Simulation summary

* BiSbSeTe2 (space group P2/m), sheet, 2 layers: optB88-vdW effective mass of electrons 0.09 mₑ
* La₂ScAlO₆ (space group R3̄): PW91 (remark: doubtful) effective mass of electrons 2.83 mₑ
* HgZnSe₂O₈ (space group Pm): PBE+D3(BJ) effective mass of electrons 0.30 mₑ
* Sc2TaNbO8 (space group P2): GGA-PBEsol effective mass of electrons 1.96 mₑ
* cubic SrF₂: r²SCAN effective mass of electrons 0.53 mₑ
* Y₂ScAlN₄ (space group P2/m): GGA-PBE (remark: doubtful) effective mass of electrons 0.21 mₑ
* Ni₂Cl₃Br (space group C2/m): rev-vdW-DF2 (remark: doubtful) effective mass of electrons 1.17 mₑ
* rocksalt SrO (space group Fm3̄m): r²SCAN effective mass of electrons 0.52 mₑ [observed: electron mass = 0.77 m_e (polaron, Hall mobility)]